Simulation summary

formula  symmetry  system  functional  remark  result
(0001) face of beta-Si$_3$N$_4$ carrying 6.0 NH$_2$ sites and 6.0 NH sites per nm²  -  band of the antisymmetric N-H stretch of hydrogen-bonded NH2 bonded to Si (one mode per cell) at the reacting site after the step Mo(CO)6 → Mo(CO)5* + CO, 1.5 nm² cell  DFT-PBEsol  such values missed their lab check in r2SCAN+rVV10; the product may have lower forms  harmonic frequency 3495 cm-1
baddeleyite-type HfO$_2$  -  Sc–H complex ($\mathrm{Sc_{Hf}}$–$\mathrm{H_{i}}$), charge 0, C1 symmetry, local vibrational mode: the 3rd highest of 3, a bend or wag of H across its bond to O  HSE06 at r²SCAN's lattice  may lie within the host's longitudinal optical band  harmonic vibrational frequency 884 cm-1
adsorbate-free Ru(0001)  -  band of the rock of CH3 bonded to N (the 2nd highest in wavenumber of 3 such; one mode per cell) at the reacting site before the step NMe2* + H* → HNMe2 (earlier: HNMe2 dissociates at a bond to H), 1.0 nm² cell  r²SCAN+rVV10  such values missed their lab check in r2SCAN+rVV10  harmonic frequency 1114 cm-1; ν̃_harm with H replaced by ²H 914 cm-1
α-cristobalite SiO$_2$(101) surface with 4.9 single silanol groups per nm²  -  band of the rock of CH3 bonded to C (the 2nd highest in wavenumber of 3 such; 2 modes per cell) at the reacting site after the step O-H* + Hf(NEtMe)4 → O-Hf(NEtMe)3* + HNEtMe, 1.6 nm² cell  rev-vdW-DF2  such values missed their lab check in r2SCAN+rVV10; the product may have lower forms  intensity-weighted mean harmonic frequency 868 cm-1
hydroxylated m-ZrO$_2$($\bar{1}$11) with 2.3 terminal OH, 2.3 bridging OH and 2.3 adsorbed H$_2$O per nm²  -  band of the O-H stretch of hydrogen-bonded OH bonded to two Zr (3 modes per cell), 1.3 nm² cell  r²SCAN+rVV10  such values missed their lab check in r2SCAN+rVV10  intensity-weighted mean harmonic frequency 3543 cm-1; ν̃_harm with H replaced by ²H 2579 cm-1
hydroxylated α-Al$_2$O$_3$(0001) surface with 15.3 bridging OH groups per nm²  -  band of the Si-O stretch of O bonded to two Al and Si (mixed with the skeletal bend at Si bonded to two C, N and O; one mode per cell) at the reacting site after the step O-H* + SiMe2(NMe2)2 → O-SiMe2(NMe2)* + HNMe2, 1.4 nm² cell  r²SCAN+rVV10  such values missed their lab check in r2SCAN+rVV10; the product may have lower forms  harmonic frequency 919 cm-1; ν̃_harm with H replaced by ²H 906 cm-1
diamond cubic Si  Fd-3m  N on Si's site next to interstitial O, charge +1, Cs symmetry, local vibrational mode: the highest of 3, an asymmetric Si-O-Si stretch  HSE06 at r²SCAN's lattice  -  harmonic wavenumber for a supercell of 64 lattice sites with single-k-point sampling 1112 cm-1
hydroxylated tetragonal SrTiO3(001), SrO-ended, with 3.3 OH that bridge two Sr and 3.3 lattice OH per nm²  -  band of the bend of OH bonded to two Sr (mixed with the skeletal bend at OH bonded to two Sr and Ti; 5 modes per cell), 1.2 nm² cell  DFT-PBEsol  such values missed their lab check in r2SCAN+rVV10; the real surface's full reconstruction is left out  intensity-weighted mean harmonic frequency 471 cm-1
adsorbate-free Cu(111)  -  band of the C-C stretch of CH bonded to two C (mixed with the bend of CH bonded to two C; the highest in wavenumber of 3 such; 2 modes per cell) at the reacting site after the step aniline → NHPh* + H* (aniline dissociates at a bond to H), 0.9 nm² cell  rev-vdW-DF2  such values missed their lab check in r2SCAN+rVV10; the product may have lower forms  intensity-weighted mean harmonic frequency 1563 cm-1
Si0.5Ge0.5(100)-(2×1), with one H on each dimer atom  -  band of the Si-H stretch of SiH bonded to three Ge (one mode per cell) at the reacting site before the step Si-H* + SiMe3(NMe2) → Si-SiMe3* + HNMe2, 1.2 nm² cell  DFT-PBEsol  one random arrangement of the alloy  harmonic frequency 2095 cm-1
Ge  -  P–F complex ($\mathrm{P_{Ge}}$–$\mathrm{F_{i}}$), at the measured lattice, charge 0, C3v symmetry, local vibrational mode: the 2nd highest of 2, shared by the defect's F and P  DFT-PBEsol  the cell may be too small  harmonic wavenumber for a supercell of 64 lattice sites with single-k-point sampling 299 cm-1